Calculated properties

Si1 Ti1 (#62), Sc on the Ti site / RPBE on r2SCAN geometries (remark: not checked against measurements) / defect formation energy of dissolved Sc, chemical potentials fixed by bulk Sc and bulk Ti 0.19 eV
ZB InP, Na on the In site, total magnetic moment 0 μB for q = 0 and 1 μB for q = -1 / DFT (r2SCAN) (remark: the spin is unsure; one vibration describes it poorly; one charge would lose its carrier to a band; from an extrapolated curve; such values missed their lab check) / HR factor, q = 0, starting at the q = -1 geometry 11 / HR factor, q = -1, starting at the q = 0 geometry 74
amorphous phase of Ta₂O₅, reaction Ta-O + H2S → Ta-SH + H-O of one molecule with one Ta-O bond, for one 1.84 Å Ta–O bond chosen for its low-energy transition state, attacked Ta coordinated by 6 O, leaving O by 2 Ta, Ta–O–Ta angle 141° / PBE0-D3(BJ) on r2SCAN+rVV10 geometries (remark: barely checked against measurements; a learned potential made the glass; other bonds change too; probably about 0.2 eV too low, to judge by coupled cluster on molecules; the search is unsure in glasses with a metal; the attacked bond doesn't fully break; a higher saddle may lie on the way) / E(TS) − E(free molecule) − E(empty glass) 0.69 eV
RhSi (Pnma), Ir on Si's site / optB86b-vdW on r2SCAN geometries (remark: not checked against measurements; may not be converged with the cell's size) / defect formation energy of dissolved Ir, chemical potentials fixed by bulk Ir and bulk Si 3.58 eV
alpha-quartz SiO2 (P3221), C on O's site next to interstitial K, net spin 2 μB at charge +1 and 1 μB at charge 0, in a metastable form at charge +1 / HISS (remark: a lower electronic state was found; one vibration describes it poorly; such barriers missed their lab check, and real ones can be far lower) / nonradiative electron capture barrier in the Marcus approximation, charge state +1 before capture 2.13 eV / Marcus barrier for hole capture in charge state 0 0.13 eV
uncovered (111) face of rhodium, Si atom (bonded to O and 3 C) of intact adsorbed SiMe3(OH), surface coverage 1.01 nm⁻² / r2SCAN ΔSCF on r2SCAN+rVV10 geometries (remark: not checked against measurements; the hole is probably overscreened in this small cell) / core-level Si 2p3/2 binding-energy shift (relative to Si bonded to O and 3 C in gaseous SiMe3(OH), after adding the adsorbate-free surface's work function) -0.20 eV / final-state (screening) part of the Si 2p3/2 shift (relative to Si bonded to O and 3 C in gaseous SiMe3(OH), after adding the adsorbate-free surface's work function) -1.76 eV
Ga₂O₃ (amorphous), Ga atom (bonded to 5 O at 1.89 to 2.16 Å) (the higher in coupling of 2 such), quenched sample no. 6, free of defects / r2SCAN with semicore states (remark: such values missed their lab check; a learned potential made the glass) / quadrupole interaction constant C_Q of the ⁷¹Ga nucleus 22.2 MHz
AlN(0001) at 0.75 monolayer F coverage (per outermost Al atom), etch step *AlF2 + *N + HF(g) + H2O(g) → *AlF2-F + *N-H + H2O(g) (HF splitting its H-F bond over AlF2 and N, with H2O as the proton's relay), 1.00 nm² slab model / HSE06-D3(BJ)//r2SCAN+rVV10 (remark: not checked against measurements; the polar slab has an unscreened field) / simultaneous adsorption energy of both reactant molecules (below zero when bound) -4.10 eV
reaction Ru(PhEt)* + O* → Ru* + cyclo[C(CH2CH3)CH(O)CHCHCHCH]* on Ru(10-11), PhEt: ethylbenzene / optB88-vdW//rev-vdW-DF2 (remark: this method puts whole depositions too far uphill) / reaction energy for separately adsorbed reactants and products 0.99 eV
the reaction SiClN(C(CH3)(NCH3))(CH3)* → Me-amd* + SiCl* on Co/Si-terminated CoSi2(110), Me-amd: N,N'-dimethylacetamidinate / harmonic transition-state theory on RPBE//rev-vdW-DF2 / base-10 logarithm of the forward reaction rate constant in s⁻¹ at 200 °C 10.3 / base-10 logarithm of the forward reaction rate constant in s⁻¹ at 300 °C 10.8 / base-10 logarithm of the forward reaction rate constant in s⁻¹ at 400 °C 11.2 / lg(k_rev/s⁻¹) at 300 °C, site-normalised, unit coverages 1.6
ferroelectric orthorhombic HfO₂, complex formed by F on the O site and F on the O site, charge -1, spin 1/2, on the O site with 3 Hf at a mean 2.10 Å and the O site with 4 Hf at a mean 2.18 Å, about C1 symmetry, nucleus: Hf with 5 O at 2.10 to 2.21 Å and 2 F at 2.12 to 2.20 Å, 3.44 Å from the atom with the most spin / DD-PBE0 on HSE06 geometries (remark: hardly checked against measurements for such a metal; this charge is never the stable one; the electron may be partly the host's own; the orbital term is left out, and may be large; the isotropic part lacks core polarization) / ¹⁷⁷Hf Fermi contact hyperfine interaction 45.4 MHz / axial part (A∥ − A_iso)/2 of the ¹⁷⁷Hf hyperfine tensor -4.59 MHz
Si dangling bond back-bonded to two N and one O near the Si₄O₅N₂/Si(001) interface, 1.9 Å into the amorphous Si4O5N2 from interface 1, total charge 0, reaction: Si-F + H2O → Si-OH + HF / r2SCAN + harmonic transition-state theory (remark: one path at one site in one model; only H's modes are counted, with one too many at the saddle; no tunnelling; not checked against measurements) / forward-rate isotope ratio, H over D, at T = 125 °C 2.2 / forward-rate isotope ratio, H over D, at T = 400 °C 1.6 / reverse H/D kinetic isotope effect at 125 °C 1.8 / reverse H/D kinetic isotope effect at 400 °C 1.4
TiN(111) surface with every next-layer N site taken by O and H bound to one O in three, reaction O-H* + TiCl4 → O-TiCl3* + HCl (first ligand exchange), lateral cell area of 0.93 nm² / r2SCAN+rVV10 (remark: a structure isn't fully relaxed) / length of the newly formed Ti-O bond in the product 1.85 Å
a free-standing (01-11) film of 6 cation layers cut from hexagonal (P-3m1) La2O3, indexed on a 3.9 × 3.9 × 6.1 Å cell, 2×1 cell, with 3 × (O replaced by 2 F) on each face per 55 Å² cell / LDA on r2SCAN+rVV10 geometries (remark: not checked against measurements) / surface formation energy (mean of both faces, relative to the crystal and free HF and H2O at 0 K) -1.60 J m-2 / energy relative to the bulk hexagonal (P-3m1) phase and free HF and H2O at 0 K -455.2 meV per cation / formation energy of the F-substituted slab from the clean slab and HF with loss of H₂O, per O replaced by 2 F (negative if favourable) -2.795 eV / magnitude of the vacuum-level offset between the two faces 0.00 eV
amorphous phase of CaMgSi₂O₆, reaction Ca-O + NH3 → Ca-NH2 + H-O of one molecule with one Ca-O bond, for cleavage of one typical Ca–O bond of length 2.41 Å, Ca center bound to 7 O, departing O bound to 1 Si and 3 Ca, angles at O of 98°, 101° and 161° to the bond / transition-state theory on r2SCAN+rVV10 (remark: not checked against measurements; a learned potential made the glass; other bonds change too; the attacked bond doesn't fully break; no tunnelling or back reaction) / decadic logarithm of the kinetic prefactor in s⁻¹ with the zero-point vibrational term at 25 °C 13.7 / decadic logarithm of the kinetic prefactor in s⁻¹ with the zero-point vibrational term at 400 °C 13.3 / decadic logarithm of the kinetic prefactor in s⁻¹ with the zero-point vibrational term at 900 °C 13.3
a-In-Zn-O (cation ratio In:Zn = 5:1), O atom (of a hydroxyl; neighbours Zn at 2.25 Å (which has 4 O), In at 2.25 Å (4 O), In at 2.40 Å (6 O); H at 0.973 Å; 0.97 Å from the defect) at interstitial H (charge -1; as a hydroxyl; nearest metals Zn at 2.5 Å, Zn at 2.7 Å, In at 2.8 Å, In at 2.8 Å and In at 2.9 Å) / LAK ΔSCF on r2SCAN geometries (remark: a learned potential made the glass; it may ionize in a larger cell; metals trap two of the electrons, and in HSE06 such forms are almost never as stable as charge +1; without the cell's charged background, about 0.2 eV higher per unit of positive charge) / O 1s XPS binding energy shift vs. the mean over O atoms in the defect-free film 1.48 eV
interstitial oxygen near the interface between amorphous SiO₂ and the underlying amorphous InGaZnO₄, located 4.7 Å from interface 1 within a-InGaZnO₄, at q = +2 bonded to 1 Ga + 1 In + 1 O, at q = -2 bonded to 2 Ga + 2 In / hybrid DFT (HSE06) (remark: one site in one model; this method missed its lab check) / Fermi contact coupling of 17O at the atom carrying the most spin, charge state -1 -45.8 MHz
Si(110) with a monolayer of H (one on each outermost Si atom), etch step Br2(g) → Br (on a further Si) + Br (on the site's own Si), with the surface's Si-Si parted, and Si-H formed (the first reaction of Br2 near the Si-H end group's bond of (*Si)(*SiH)2SiH), 1.25 nm² slab model / transition-state theory on r2SCAN+rVV10 (remark: this method missed its lab check on barriers; a lower path may exist; another bond may react more easily) / common logarithm of the rate in s⁻¹ per empty site for crossing the barrier from the gas at 1 Torr and 25 °C -6.3 / common logarithm of the rate in s⁻¹ per empty site for crossing the barrier from the gas at 1 Torr and 250 °C -2.3 / common logarithm of the rate in s⁻¹ per empty site for crossing the barrier from the gas at 1 Torr and 600 °C -0.1 / log10 of the rate constant in s⁻¹ for reaction from the adsorbed state at 25 °C -0.4 / log10 of the rate constant in s⁻¹ for reaction from the adsorbed state at 250 °C 5.4 / log10 of the rate constant in s⁻¹ for reaction from the adsorbed state at 600 °C 8.5
4H-SiC, complex formed by As on the Si site and vanadium on the Si site, ground-state structure at each charge state q / DFT (r2SCAN) (remark: not checked against measurements) / relaxation volume at charge +1, Fermi level at the top of the valence band 5.9 Å³ / relaxation volume of the defect with charge +1, electron chemical potential at the CBM 6.3 Å³ / gradient of formation energy against tensile biaxial strain, (001) plane, charge +1, p-type limit (E_F at VBM) -214 meV/% / dE_f/dε for uniaxial stress ∥ [100] (ε > 0 in tension, q = +1, E_F = E_VBM, min. over orientations) -96 meV/% / max ∂E_form/∂ε for [100] uniaxial stress, tension positive, maximum taken over orientations, charge state q = +1, ε_F = VBM -80 meV/%
hexagonal GaN, Nb on the Ga site, q = +1, spin 1/2, defects at 1×10²⁶ m⁻³, phonon-electron scattering omitted, mean over crystal directions / r2SCAN + T-matrix and Boltzmann transport (remark: this method missed its lab check on dopants that give free carriers; leaves out scattering by the defect's spin or reorientation) / lattice thermal conductivity κ_L at 300 K in the mass-only approximation for defect scattering 208 W/m-K
aqueous ring-opening hydrolysis of Si(NH₂)₂NH(SiH₂NH) (a cluster representing silicon nitride) via H₃PO₄-assisted Si–N cleavage at Si(NH₂)₂-NH, with 3 extra explicit water molecules and 1 M etchant, via an associative route / ωB97M-V/C-PCM//B3LYP-D4 (remark: this method missed its lab check; ωB97M-V's Si-N barriers are far below those from measured etch rates) / Gibbs energy of activation at 25 °C taken as the largest increase from the reactants or any preceding minimum 18.2 kJ/mol / base-10 logarithm of the per-bond Eyring rate in s⁻¹ at 25 °C and an etchant concentration of 1 mol L⁻¹ 9.6
a-Ga-Zn-O (cation ratio Ga:Zn = 1:1), O atom (bonded to 1 Ga and 3 Zn at 1.88 to 2.09 Å), quenched sample no. 6, free of defects / LAK on r2SCAN geometries (remark: such values missed their lab check; a learned potential made the glass) / ¹⁷O C_Q -2.58 MHz
the reaction CHCCCHCO* → CHCCCHC* + O* on Ir(100) / optB88-vdW//rev-vdW-DF2 (remark: the same calculation in rev-vdW-DF2 missed its lab check) / E_a from the adsorbed reactant 0.99 eV
gaseous CrO, name: chromium monoxide / binary-encounter-Bethe (BEB) theory on G0W0 levels//ωB97X-D3(BJ) (remark: not checked against measurements) / k_ion (Maxwellian electrons, k_BT = 2 eV) 3.7e-16 m³/s / k_ion (Maxwellian electrons, k_BT = 3 eV) 2.3e-15 m³/s / k_ion (Maxwellian electrons, k_BT = 5 eV) 1.2e-14 m³/s / k_ion (Maxwellian electrons, k_BT = 10 eV) 4.9e-14 m³/s
lone Pb adatom on a suspended h-BN sheet, one layer thick, with a tetravacancy of one N and its three neighbours, its 6 edge atoms each saturated with one H, at the saddle point for penetration through the sheet / r2SCAN+rVV10 / closest Pb–B distance 2.92 Å / E_def of the sheet 1.01 eV
zinc-blende ZnS (#216), P interstitial, Δμ_i = 0 for all elements, relative to the elemental phases / hybrid DFT (HSE06) (remark: a lower state may be missing; not checked against measurements) / E_form (E_F at midgap) 4.05 eV / lowest-formation-energy charge state at midgap 0.00 e / energy of formation for net charge +3 with the electron chemical potential at the VBM 1.37 eV / energy of formation for net charge +1 with the electron chemical potential at the VBM 2.50 eV / energy of formation for net charge 0 with the electron chemical potential at the VBM 4.05 eV / energy of formation for net charge -1 with the electron chemical potential at the VBM 6.13 eV
AlCl3 adsorbed on Al/Ni-terminated NiAl(110) precovered with 1.2 iPr-amd per nm², 1.64 nm² cell, iPr-amd: N,N'-diisopropylacetamidinate / r2SCAN+rVV10//rev-vdW-DF2 (remark: the same calculation in rev-vdW-DF2 missed its lab check on clean surfaces) / ΔE_ads (negative for stable adsorption) -1.89 eV
uncovered (111) face of copper, surface Cu atom (bonded to H and 9 Cu; level with the adsorbate-free surface's top heavy atom; one of 2 alike) beside the adsorbed product of the step C5H5* → C5H4* + H* (earlier: Cp is adsorbed alone), surface coverage 1.14 nm⁻² / RPBE ΔSCF on r2SCAN+rVV10 geometries (remark: its lab check passed, but had no case like this; the product may have lower forms) / E_B(Cu 2p3/2) (E_F = 0, calibrated to one experimental line) 932.73 eV / XPS chemical shift of Cu 2p3/2 from the substrate component -0.08 eV
reaction MoCp(CO)2(NO)* → MoCp(CO)(NO)* + CO* on Mo(321) precovered with 10.8 H per nm², lateral cell area: 1.67 nm² / harmonic transition-state theory on r2SCAN+rVV10//rev-vdW-DF2 (remark: the same calculation in rev-vdW-DF2 missed its lab check on clean surfaces' barriers; an adsorbed state may be short-lived; may be too fast, as any rise to the separated fragments isn't counted) / base-10 logarithm of the forward reaction rate constant in s⁻¹ at 200 °C 9.6 / base-10 logarithm of the forward reaction rate constant in s⁻¹ at 300 °C 10.2 / base-10 logarithm of the forward reaction rate constant in s⁻¹ at 400 °C 10.7
reactant complex of the gas-phase protolysis ScCp2Cl + CH3OH → Sc(CH3O)CpCl + CpH, total electron spin 0 / PBE0-D3(BJ)//ωB97X-D3(BJ) (remark: not checked against measurements) / enthalpy minus the summed enthalpies of the isolated reactants, all at 298 K -74.9 kJ/mol
anatase TiO₂, Cr on the Ti site, total magnetic moment 2 μB for q = +2 and 1 μB for q = +1 / DD-r2SCAN (remark: the same atoms are lower as another defect; the spin is unsure; the host also self-traps holes; from an extrapolated curve; such barriers missed their lab check, and real ones can be far lower) / classical barrier to hole trapping by the defect in charge state +1, from configuration-coordinate curves 0.02 eV / Marcus barrier for hole capture in charge state +1 0.02 eV
ZnEt2 adsorbed on hydroxylated MgO(111), with 13.1 bridging OH per nm², adsorbed without dissociation, 1.09/nm² / r2SCAN+rVV10 / adsorption-induced deformation energy of the surface 0.40 eV / adsorbate contribution to the deformation energy 0.56 eV / interaction energy between the distorted adsorbate and distorted surface -1.69 eV / E_c^nl contribution to E_ads -0.37 eV